Computed values

Formula, System, Functional, Remark, Nuclear quadrupole coupling constant C_Q of ⁶⁷Zn [MHz]
amorphous InGaZnO4, "Zn atom (bonded to 4 O at 1.85 to 2.17 Å), defect-free, melt-quenched sample 7", HSE06 on r2SCAN geometries, "such values missed their lab check; a learned potential made the glass; the sign means little, as η is near 1", -37.4
"amorphous mixed oxide of indium, gallium and zinc in the atomic proportions 1:3:6", "Zn atom (bonded to 5 O; to 4 O without the defect; 3.95 Å from the defect) at an O vacancy holding one H (charge -1; as H on metal; the missing O was bonded to 1 In, 1 Ga and 1 Zn; nearest metals Ga at 2.1 Å, Zn at 2.3 Å, Zn at 3.1 Å, In at 3.4 Å and Zn at 3.5 Å)", HSE06 on r2SCAN geometries, "such values missed their lab check; a learned potential made the glass; it may ionize in a larger cell; metals trap two of the electrons, and in HSE06 such forms are almost never as stable as charge +1", -20.4
amorphous In-Ga-Zn oxide (In:Ga:Zn = 2:1:1), "Zn atom (bonded to 4 O at 1.98 to 2.08 Å), defect-free, quenched sample 5", LAK on r2SCAN geometries, such values missed their lab check; a learned potential made the glass, 12.9
amorphous In-Zn oxide (In:Zn = 1:3), "Zn atom (bonded to 4 O at 1.92 to 2.04 Å), defect-free, quenched sample 3", LAK on r2SCAN geometries, such values missed their lab check; a learned potential made the glass, 25.7
"amorphous mixed oxide of indium, gallium and zinc in the atomic proportions 1:1:4", "Zn atom (bonded to 4 O; 3.73 Å from the defect) (the higher in coupling of 2 such) at an O vacancy holding one H (charge +1; as H on metal; the missing O was bonded to 4 Zn; nearest metals Zn at 2.0 Å, Zn at 2.0 Å, Zn at 2.0 Å, Zn at 3.0 Å and Zn at 3.4 Å)", LAK on r2SCAN geometries, such values missed their lab check; a learned potential made the glass, 17.5